First-principles data

crystal	system	method	remark	segregation energy relative to the most stable site in bulk Ru (negative = favourable) [eV]
Re migration along the hcp Ru (10-12)[1-210] symmetric tilt GB	-	DFT (PBEsol)	the same calculation in r2SCAN missed its lab check	-0.05
Cu diffusion along the coincidence interface of Ru(0001) with bcc Ta(110)	near-coincidence match 6:5, rotated through 19.5°, Ta layer strained in plane by 0.2% and -1.8%	DFT (PBEsol)	the same calculation in r2SCAN missed its lab check; an idealized interface; metastable, as the host can rebuild around the defect	-0.53
Ti diffusion along the coincidence interface of Ru(0001) with O-terminated α-quartz SiO2(0001)	matched at 13:4 surface cells, rotated by 13.9°, SiO2 strained by -0.9% and -0.9%	RPBE	the same calculation in r2SCAN missed its lab check; an idealized interface; may depend on the cell's width; metastable, as the host can rebuild around the defect	-2.80
Cu diffusion along the coincidence interface of Ru(0001) with Ti(0001)	near-coincidence match 16:13, rotated through 13.9°, Ti layer strained in plane by 2.2% and 2.2%	DFT (PBEsol)	the same calculation in r2SCAN missed its lab check; an idealized interface; metastable, as the host can rebuild around the defect	-0.61